crystal  space group  case  method  remark  result
non-crystalline HfO$_{2}$ on top of a single WSe$_{2}$ monolayer  -  O atom (bonded to 5 Hf at 2.06 to 2.69 Å; 4.1 Å into the amorphous HfO2 from the interface) in a stack  PBEsol ΔSCF on HSE06+D3(BJ) geometries  atoms' shifts narrowly missed their lab check; one small model of the interface  O 1s core-electron binding energy shift (ΔCEBE), with the a-HfO$_{2}$ interior average set to zero 0.02 eV; ΔE$_{B}$(O 1s, initial state) relative to the amorphous HfO$_{2}$ interior mean 0.06 eV; O 1s binding-energy shift due to final-state effects (reference: average line inside the amorphous HfO$_{2}$ film) -0.04 eV
α-cristobalite SiO$_{2}$ (101) with silanol number α$_{OH}$ = 4.9 nm⁻² (single silanols)  -  O atom (in H3HfO3; bonded to H and Hf; accepting an H bond from O; one of 3 alike) of the adsorbed product of the step O-HfCl(OH)2* + H2O → O-Hf(OH)3* + HCl (earlier: HfCl4 binds at O-H and loses Cl as HCl, then H2O replaces the grafted group's Cl with OH, releasing HCl (twice)), coverage 0.61 per nm²  PBEsol ΔSCF on r2SCAN+rVV10 geometries  not checked against measurements; the product may have lower forms  E$_{B}$(O 1s) − E$_{B}$(O 1s of O bonded to 2 H in gas-phase H$_{2}$O) -2.14 eV
amorphous InGaZnO4 of low density (5.53 g/cm³)  -  O atom (of a hydroxyl; neighbours Zn at 1.93 Å (which has 4 O), Zn at 1.98 Å (5 O); H at 0.973 Å; 0.97 Å from the defect) at interstitial H (charge -1; as a hydroxyl; nearest metals Zn at 2.4 Å, Zn at 2.6 Å, In at 2.8 Å, Zn at 3.2 Å and In at 3.3 Å)  HSE06 ΔSCF on r2SCAN geometries  a learned potential made the glass; metals trap two of the electrons, and in HSE06 such forms are almost never as stable as charge +1; without the cell's charged background, about 0.2 eV higher per unit of positive charge  XPS chemical shift ΔE$_{b}$ of the O 1s level relative to its mean in the defect-free film 0.59 eV
amorphous indium gallium zinc oxide with an atomic ratio of In:Ga:Zn = 3:1:1  -  O atom (neighbours In at 2.12 Å (which has 6 O), In at 2.19 Å (5 O), In at 2.20 Å (6 O), In at 2.25 Å (6 O)), defect-free, quenched sample 3  r2SCAN ΔSCF  not checked against measurements; a learned potential made the glass  XPS chemical shift ΔE$_{b}$ of the O 1s level relative to its mean in the defect-free film -0.03 eV
HfO$_{2}$/GaN(0001) interface  -  O atom (bonded to 3 Hf at 2.04 to 2.16 Å; 5.2 Å into the amorphous HfO2 from the interface at the N face (000-1) of GaN) in a stack  r2SCAN ΔSCF on HSE06 geometries  atoms' shifts narrowly missed their lab check; one small model of the interface  O 1s core-electron binding energy shift (ΔCEBE), with the a-HfO$_{2}$ interior average set to zero -0.42 eV
Al$_{2}$O$_{3}$ on the cation-terminated (001) face of In$_{0.5}$Ga$_{0.5}$As  -  O atom (bonded to 1 Al at 1.75 Å and 1 Ga at 1.86 Å with an angle of 111°; 0.1 Å into the amorphous Al2O3 from the interface) in a stack  r2SCAN ΔSCF on HSE06 geometries  atoms' shifts narrowly missed their lab check; one small model of the interface; the alloy is an ordered stand-in  O 1s core-electron binding energy shift (ΔCEBE), with the a-Al$_{2}$O$_{3}$ interior average set to zero -1.64 eV
m-HfO$_{2}$(001) on a-SiO$_{2}$  -  O atom (bonded to 1 H at 0.96 Å and 3 Hf at 2.18 to 2.28 Å; bonded to the added H; 4.5 Å into the monoclinic HfO2 from the interface) at interstitial H (charge +1; 4.8 Å into the monoclinic HfO2 from the interface) in a stack  r2SCAN ΔSCF on HSE06 geometries  atoms' shifts narrowly missed their lab check; one small model of the interface  E$_{B}$(O 1s, with defect) − E$_{B}$(O 1s, same atom without defect) 2.51 eV
(001)-oriented monoclinic HfO$_{2}$ between (001)-oriented Ti$_{3}$AlC electrodes  -  O atom (bonded to 2 Hf at 2.02 to 2.04 Å and 1 La at 2.45 Å; bonded to the added La; 4.9 Å into the monoclinic HfO2(001) from the electrode's outer plane) at La on Hf's site (2.8 Å into the monoclinic HfO2(001) from the electrode's outer plane) in a stack  PBEsol ΔSCF on r2SCAN geometries  atoms' shifts narrowly missed their lab check; one small model of the interface; the stack's own moments are left out  E$_{B}$(O 1s, with defect) − E$_{B}$(O 1s, same atom without defect) -0.34 eV; contribution of initial-state effects to the oxygen 1s XPS shift compared with the same atom without the defect -0.36 eV; screening part of the defect-induced O 1s core-level shift (same atom, with vs. without the defect) 0.02 eV
SiO$_{2}$ on (001) silicon (model 3)  -  O atom (bonded to 2 Si at 1.61 to 1.66 Å with an angle of 133°; 5.2 Å from the defect's centre; 1.6 Å into the amorphous SiO2 from the interface) at a regular Si-Si bond with added F (charge -1; 0.4 Å into the Si from the interface) in a stack  r2SCAN ΔSCF on HSE06 geometries  atoms' shifts narrowly missed their lab check; one small model of the interface; the passivant doesn't stay bonded at the defect; the named bond stays whole, and another breaks  oxygen 1s binding energy minus its average over the interior of the amorphous SiO$_{2}$ lacking the defect -1.40 eV
amorphous indium gallium zinc oxide with an atomic ratio of In:Ga:Zn = 3:1:2  -  O atom (of a hydroxyl; neighbours In at 2.21 Å (which has 6 O), In at 2.21 Å (5 O), In at 2.21 Å (6 O); H at 0.999 Å; 1.0 Å from the defect) at interstitial H (charge +1; as a hydroxyl; nearest metals Ga at 2.4 Å, In at 2.6 Å, In at 2.6 Å, Zn at 2.7 Å and In at 2.8 Å)  HSE06 ΔSCF on r2SCAN geometries  a learned potential made the glass; without the cell's charged background, about 0.2 eV higher per unit of positive charge  XPS chemical shift ΔE$_{b}$ of the O 1s level relative to its mean in the defect-free film 1.25 eV
clean m-HfO$_{2}$(-111)  -  O atom (bonded to H and C, and to Hf of the surface) of intact adsorbed hexafluoroacetylacetone (enol), coverage 0.76 per nm²  r2SCAN ΔSCF on r2SCAN+rVV10 geometries  not checked against measurements; at best metastable, as a reacted form is lower  core-level O 1s binding-energy shift (relative to O bonded to H and C in gaseous Hhfac) -1.29 eV; initial-state part of the O 1s shift (relative to O bonded to H and C in gaseous Hhfac) -0.06 eV; final-state (screening) part of the O 1s shift (relative to O bonded to H and C in gaseous Hhfac) -1.23 eV
amorphous Al2O3 on amorphous InGa3Zn2O8  -  O atom (bonded to 1 H at 0.99 Å, 1 Al at 1.83 Å and 1 Ga at 1.96 Å; bonded to the added H; at the interface) at an O vacancy with added 2 H (charge +4; 0.7 Å into the amorphous InGa3Zn2O8 from the interface) in a stack  HSE06 ΔSCF  atoms' shifts narrowly missed their lab check; one small model of the interface; includes a wider rearrangement of the stack; the passivant doesn't stay bonded at the defect  E$_{B}$(O 1s, with defect) − E$_{B}$(O 1s, same atom without defect) 3.27 eV
amorphous In-Ga-Zn oxide (In:Ga:Zn = 1:1:2)  -  O atom (neighbours Zn at 1.96 Å (which has 4 O), In at 2.17 Å (4 O), In at 2.18 Å (6 O), In at 2.22 Å (5 O); 2.86 Å from the defect) at an O vacancy holding one H (charge +1; as H on metal; the missing O was bonded to 2 In and 2 Zn; nearest metals Zn at 1.9 Å, In at 2.1 Å, In at 2.5 Å, Zn at 3.0 Å and Ga at 3.4 Å)  r2SCAN ΔSCF  not checked against measurements; a learned potential made the glass; without the cell's charged background, about 0.2 eV higher per unit of positive charge  XPS chemical shift ΔE$_{b}$ of the O 1s level relative to its mean in the defect-free film 0.40 eV
clean Si(100)-p(2×2) surface with asymmetric dimers  -  O atom (bonded to S, and to Si of the surface; one of 2 alike) of intact adsorbed SO2, coverage 0.85 per nm²  r2SCAN ΔSCF on r2SCAN+rVV10 geometries  not checked against measurements  O 1s core-electron binding energy shift (ΔCEBE) relative to O bound to S in an isolated SO$_{2}$ molecule -3.08 eV; initial-state component of the O 1s binding energy shift with respect to O bound to S in gaseous SO$_{2}$ -0.25 eV; final-state relaxation contribution to the O 1s chemical shift from oxygen bonded to sulfur in the free SO$_{2}$ molecule -2.83 eV
surface-hydroxylated (0001) α-Al$_{2}$O$_{3}$ (areal density of bridging OH = 15.3 nm⁻²)  -  O atom (in C2F3O2; bonded to C, and to Al of the surface) of the adsorbed product of the step OH* + CF3COOH → O2CCF3* + H2O, coverage 0.73 per nm²  PBEsol ΔSCF on r2SCAN+rVV10 geometries  not checked against measurements; the product may have lower forms  O 1s core-electron binding energy shift (ΔCEBE) relative to O bound to C in an isolated CF$_{3}$COOH molecule -2.69 eV
Ga$_{2}$O$_{3}$ with an amorphous structure  -  O atom (neighbours Ga at 1.86 Å (which has 5 O), Ga at 1.89 Å (4 O), Ga at 1.89 Å (4 O)), defect-free, quenched sample 3  HSE06 ΔSCF on r2SCAN geometries  not checked against measurements; a learned potential made the glass  XPS chemical shift ΔE$_{b}$ of the O 1s level relative to its mean in the defect-free film 0.44 eV
amorphous indium gallium zinc oxide with an atomic ratio of In:Ga:Zn = 5:1:3  -  O atom (of a hydroxyl; neighbours In at 2.16 Å (which has 6 O), In at 2.17 Å (6 O), In at 2.38 Å (5 O); H at 1.003 Å; 1.0 Å from the defect) at interstitial H (charge +1; as a hydroxyl; nearest metals Zn at 2.4 Å, In at 2.7 Å, In at 2.9 Å, In at 2.9 Å and In at 2.9 Å)  LAK ΔSCF on r2SCAN geometries  a learned potential made the glass; includes a lasting rearrangement of the glass; without the cell's charged background, about 0.2 eV higher per unit of positive charge  XPS chemical shift ΔE$_{b}$ of the O 1s level relative to its mean in the defect-free film 0.81 eV
amorphous HfO$_{2}$ film with TiN(001) top and bottom electrodes and 5.2 × 10¹⁴ cm⁻² of extra oxygen  -  O atom (bonded to 3 Hf at 2.04 to 2.18 Å; 2.5 Å from the defect's centre; 4.4 Å into the amorphous HfO2 from the electrode's outer plane) at interstitial O (4.3 Å into the amorphous HfO2 from the electrode's outer plane) in a stack  PBEsol ΔSCF on r2SCAN geometries  atoms' shifts narrowly missed their lab check; one small model of the interface; the stack has a lower, rebuilt form; includes a wider rearrangement of the stack; atoms move off their sites  E$_{B}$(O 1s, with defect) − E$_{B}$(O 1s, same atom without defect) -0.70 eV; contribution of initial-state effects to the oxygen 1s XPS shift compared with the same atom without the defect -0.76 eV; screening part of the defect-induced O 1s core-level shift (same atom, with vs. without the defect) 0.06 eV
wurtzite zinc(II) oxide  No. 186  gold substituting for zinc (Au$_{\mathrm{Zn}}$), charge -1, atom: O with 3 Zn at 1.90 to 1.91 Å, 2.7 Å from the defect  PBEsol ΔSCF on r2SCAN geometries  such values missed their lab check  binding-energy shift of the O 1s photoemission peak from its position in the defect-free material -1.25 eV
bilayer of a-Al$_{2}$O$_{3}$ on top of a-In$_{3}$GaZn$_{2}$O$_{8}$  -  O atom (bonded to 1 H at 1.00 Å, 1 Ga at 1.87 Å and 1 Zn at 1.97 Å; bonded to the added H; 2.5 Å into the amorphous In3GaZn2O8 from the interface) at an O vacancy with added 2 H (charge +4; 0.3 Å into the amorphous In3GaZn2O8 from the interface) in a stack  r2SCAN ΔSCF on HSE06 geometries  atoms' shifts narrowly missed their lab check; one small model of the interface; includes a wider rearrangement of the stack; the passivant doesn't stay bonded at the defect; a lower structure may be missing  E$_{B}$(O 1s, with defect) − E$_{B}$(O 1s, same atom without defect) 1.99 eV
bixbyite indium sesquioxide  No. 206  germanium substituting for indium (Ge$_{\mathrm{In}}$), charge +1, on the In site with 6 O at 2.18 Å, atom: O with 1 Ge at 1.95 Å and 3 In at 2.20 to 2.29 Å, 2.0 Å from the defect  HSE06 ΔSCF on r2SCAN geometries  such values missed their lab check  binding-energy shift of the O 1s photoemission peak from its position in the defect-free material 0.59 eV
amorphous indium gallium zinc oxide with an atomic ratio of In:Ga:Zn = 1:2:1  -  O atom (of a hydroxyl; neighbours Ga at 2.15 Å (which has 5 O), In at 2.19 Å (6 O), In at 2.27 Å (3 O); H at 0.969 Å; 0.97 Å from the defect) at interstitial H (charge -1; as a hydroxyl; nearest metals In at 2.6 Å, Ga at 2.6 Å, In at 2.6 Å, Ga at 2.9 Å and Ga at 3.3 Å)  LAK ΔSCF on r2SCAN geometries  a learned potential made the glass; metals trap two of the electrons, and in HSE06 such forms are almost never as stable as charge +1; includes a lasting rearrangement of the glass; without the cell's charged background, about 0.2 eV higher per unit of positive charge  XPS chemical shift ΔE$_{b}$ of the O 1s level relative to its mean in the defect-free film 1.58 eV
amorphous HfO2 on amorphous Al2O3  -  O atom (bonded to 3 Hf at 2.04 to 2.36 Å; 4.7 Å from the defect's centre; 3.3 Å into the amorphous HfO2 from the interface) at an O vacancy (charge 0; 4.1 Å into the amorphous HfO2 from the interface) in a stack  r2SCAN ΔSCF on HSE06 geometries  atoms' shifts narrowly missed their lab check; one small model of the interface  E$_{B}$(O 1s, with defect) − E$_{B}$(O 1s, same atom without defect) -0.06 eV
amorphous In-Ga-Zn oxide (In:Ga:Zn = 1:1:4)  -  O atom (neighbours Ga at 1.83 Å (which has 4 O), Ga at 1.85 Å (4 O), In at 2.23 Å (6 O); 2.88 Å from the defect) at an O vacancy holding one H (charge +1; as H on metal; the missing O was bonded to 1 In, 1 Ga and 1 Zn; nearest metals In at 1.8 Å, Zn at 2.5 Å, Ga at 2.6 Å, In at 3.2 Å and Zn at 3.4 Å)  LAK ΔSCF on r2SCAN geometries  not checked against measurements; a learned potential made the glass; without the cell's charged background, about 0.2 eV higher per unit of positive charge  XPS chemical shift ΔE$_{b}$ of the O 1s level relative to its mean in the defect-free film 0.83 eV
amorphous indium gallium zinc oxide with an atomic ratio of In:Ga:Zn = 2:2:1  -  O atom (neighbours Zn at 1.91 Å (which has 4 O), Zn at 1.98 Å (3 O), In at 2.11 Å (6 O)), defect-free, quenched sample 3  r2SCAN ΔSCF  not checked against measurements; a learned potential made the glass  XPS chemical shift ΔE$_{b}$ of the O 1s level relative to its mean in the defect-free film -0.69 eV
4H-SiC slab with SiO$_{2}$-covered polar surfaces  -  O atom (bonded to 2 Si at 1.58 to 1.84 Å with an angle of 115°; 1.8 Å from the defect's centre; 3.0 Å into the amorphous SiO2 from the interface at the Si face (0001) of 4H-SiC) at a Si dangling bond (backed by three O) (charge -1; 4.7 Å into the amorphous SiO2 from the interface at the Si face (0001) of 4H-SiC) in a stack  PBEsol ΔSCF on HSE06 geometries  atoms' shifts narrowly missed their lab check; one small model of the interface  E$_{B}$(O 1s, with defect) − E$_{B}$(O 1s, same atom without defect) -2.34 eV; contribution of initial-state effects to the oxygen 1s XPS shift compared with the same atom without the defect -1.88 eV; screening part of the defect-induced O 1s core-level shift (same atom, with vs. without the defect) -0.46 eV
amorphous indium gallium zinc oxide with an atomic ratio of In:Ga:Zn = 1:3:2  -  O atom (neighbours Ga at 1.88 Å (which has 4 O), Ga at 1.90 Å (4 O), Ga at 1.99 Å (5 O); 3.3 Å from the defect) at an O vacancy (charge +2; the missing O was bonded to 1 In, 1 Ga and 1 Zn; nearest metals Zn at 2.4 Å, In at 2.5 Å, Ga at 2.8 Å, Zn at 3.1 Å and Zn at 3.3 Å)  HSE06 ΔSCF on r2SCAN geometries  not checked against measurements; a learned potential made the glass; without the cell's charged background, about 0.2 eV higher per unit of positive charge  XPS chemical shift ΔE$_{b}$ of the O 1s level relative to its mean in the defect-free film 0.45 eV
amorphous indium gallium zinc oxide with an atomic ratio of In:Ga:Zn = 4:1:1  -  O atom (neighbours Ga at 1.88 Å (which has 4 O), In at 2.22 Å (6 O), Zn at 2.28 Å (5 O), In at 2.35 Å (6 O)), defect-free, quenched sample 3  r2SCAN ΔSCF  not checked against measurements; a learned potential made the glass  XPS chemical shift ΔE$_{b}$ of the O 1s level relative to its mean in the defect-free film 0.03 eV
MgO with a hydroxylated (111) face carrying bridging OH at an areal density of 13.1 nm⁻²  -  O atom (bonded to O of the surface; accepting 2 H bonds from O) of adsorbed atomic O, coverage 1.09 per nm²  r2SCAN ΔSCF on r2SCAN+rVV10 geometries  not checked against measurements; at best metastable, as a reacted form is lower; less sure, as electrons probably drifted into a level that the hole pulls down  E$_{B}$(O 1s) − E$_{B}$(O 1s of O bonded to 2 H in gas-phase H$_{2}$O) -6.11 eV; O 1s final-state shift (screening part only) vs. O bonded to 2 H in H$_{2}$O(g) -3.28 eV
amorphous In-Ga-Zn oxide (In:Ga:Zn = 5:1:6)  -  O atom (neighbours Zn at 1.98 Å (which has 4 O), Zn at 2.00 Å (4 O), In at 2.04 Å (4 O); 3.4 Å from the defect) at interstitial H (charge -1; as H on metal; nearest metals Zn at 1.6 Å, In at 2.0 Å, Zn at 3.0 Å, Ga at 3.1 Å and Zn at 3.2 Å)  r2SCAN ΔSCF  not checked against measurements; a learned potential made the glass; usually not the lowest form at this charge; without the cell's charged background, about 0.2 eV higher per unit of positive charge  XPS chemical shift ΔE$_{b}$ of the O 1s level relative to its mean in the defect-free film -0.23 eV
bare NiSi(010), in the setting Pnma, whose b is the shortest axis  -  O atom (bonded to H, and to Si of the surface) of intact adsorbed OH, coverage 0.89 per nm²  r2SCAN ΔSCF on r2SCAN+rVV10 geometries  not checked against measurements; the thin slab distorts; the surface is metastable, as it has a lower form  ΔBE(O 1s) vs. O bonded to 2 H in gas-phase H$_{2}$O, after adding the work function Φ of the adsorbate-free surface -3.70 eV; initial-state (IS) shift of the O 1s core-electron binding energy from that of O attached to 2 H in gaseous H$_{2}$O, corrected by adding the adsorbate-free surface's work function 0.47 eV; core-hole screening part of ΔE$_{B}$(O 1s) relative to O coordinated by 2 H in H$_{2}$O(g), with the adsorbate-free work function Φ added -4.17 eV
bare Ru(0001)  -  O atom (bonded to C, and to Ru of the surface; accepting an H bond from O) of intact adsorbed hexafluoroacetylacetone (enol), coverage 0.99 per nm²  PBEsol ΔSCF on r2SCAN+rVV10 geometries  not checked against measurements  core-level O 1s binding-energy shift (relative to O bonded to C in gaseous Hhfac, after adding the adsorbate-free surface's work function) -3.09 eV